According to r²SCAN, Nd$_3$Ga$_3$Al$_2$SnO$_{14}$ (space group P321, no. 150) has an electronic permittivity by r2SCAN of 3.64.
At the r²SCAN level, the (121) surface of Fe2NiB (space group I-4) shows a surface energy of 2.6 J/m2.
At the r²SCAN level, BiMnS2Cl (space group Pnma) shows a net moment of 0.0 μB/atom.
At the r²SCAN level, FeRh$_6$B$_3$ (space group Cm, no. 8) shows an energy of formation of -0.3 eV/atom.
At the r2SCAN+DMFT at 600 K with a fixed double counting level, Fe5Si (space group P-3m1) shows a resistivity's change with a tenth of the assumed scattering rate of 7 %, a paramagnet's power factor at 600 K by DMFT of 0.0 μW/(cm K²) and an electrons' thermal conductivity at 600 K by DMFT of 11.0 W/(m K).
At the r²SCAN level, CuGa$_3$As$_2$Te$_2$ (space group P-4m2, no. 115) shows a logarithmic mean energy of the phonons that couple with 0.05 holes per atom in r2SCAN of 9.9 meV.
At the r²SCAN level, the (001) surface of CrP2O7 (space group P21) shows an ionization energy of 8.9 eV.
At the r²SCAN level, Pt$_2$Cu (space group Pnma, no. 62) shows a bulk modulus of 234 GPa.
According to r²SCAN, a Nb$_2$B$_3$(151) slab (space group Cmcm, no. 63) has a work function of 3.9 eV.
According to r²SCAN, SrTi$_5$O$_{11}$ (space group Pnma, no. 62) has an energy of formation of -3.4 eV/atom.
According to HSE06, on the structure from r2SCAN+U, of the electrons alone, at long wavelengths, Al$_3$VO$_6$ (space group R3, no. 146) has a refractive index of 1.882 and a birefringence of 0.033.
At the r2SCAN+U+rVV10 level, In$_2$V$_2$O$_7$ (space group Pnma, no. 62) shows a volume of 11 Å³/atom.
At the the Boltzmann equation for a metal (on r2SCAN's electron-phonon coupling, with PBEsol's spin-orbit correction) level, YTh3 (space group C2/m) shows a mean free path of electrons at 300 K of 2.8 nm, a phonon-limited resistivity at 300 K of 46.84 μΩ cm, a resistivity at 300 K of a square wire 8 nm wide in r2SCAN, with any correction for spin-orbit coupling of 51.9 μΩ cm, a Drude lifetime of the electrons at 300 K in r2SCAN, with any correction for spin-orbit coupling of 5.5 fs, a ratio of the highest to the lowest resistivity by direction in r2SCAN, with any correction for spin-orbit coupling of 1.33 and a phonon-limited resistivity at 300 K along the best direction in r2SCAN, with any correction for spin-orbit coupling of 40.90 μΩ cm.
According to r²SCAN, VW$_2$MnB$_4$ (space group Pmm2, no. 25) has a density of 11.15 g/cm³, an energy above competing phases of 18 meV/atom, a cohesive energy of 6.63 eV/atom and a states at Fermi level of 0.33 per eV per atom.
At the r2SCAN, on the structure from r2SCANh level, Na2WO4 (space group Fd-3m) shows an electronic permittivity in r2SCAN of 2.73.
According to r²SCAN, HfP (space group Fm-3m, no. 225) has a volume of 18 Å³/atom.
According to r²SCAN, Ag2ZnGeTeS3 (space group Cm) has a shear modulus of 19 GPa and a Young's modulus of 50 GPa.
At the r²SCAN level, kagome Fe$_3$Sn$_2$ shows a width of the hyperbolic range of photon energy of 0.00 eV, a chroma C* of 7, a lightness L* of 80, a redness a* of -2, a yellowness b* of 6 and a least plasma energy over polarisations of 3.54 eV.
According to r2SCAN+rVV10, Ag$_2$GeTeS$_2$ (space group Imm2, no. 44) has a density of 5.35 g/cm³, an energy above competing phases of 37 meV/atom and a cohesive energy of 3.38 eV/atom.
At the r²SCAN level, the (001) surface of Ni3RhSi4 (space group Pm) (no spin) shows a surface energy of 1.9 J/m2.
At the r²SCAN level, a Mg$_2$Pd$_6$P(121) slab (space group Immm, no. 71) shows a surface energy of 1.4 J/m2.
According to r²SCAN, the (001) surface of MnRhGe4 (space group I4/mcm) has a surface energy of 0.8 J/m2.
At the r2SCAN+rVV10 level, Sr$_2$Si$_5$N$_8$ (space group Pmn2$_1$, no. 31) shows a density of 3.93 g/cm³, an energy above competing phases of -52 meV/atom and a cohesive energy of 5.88 eV/atom.
At the r²SCAN level, a LiMg$_3$Ga$_3$(114) slab (space group Cmcm, no. 63) shows a work function of 3.8 eV.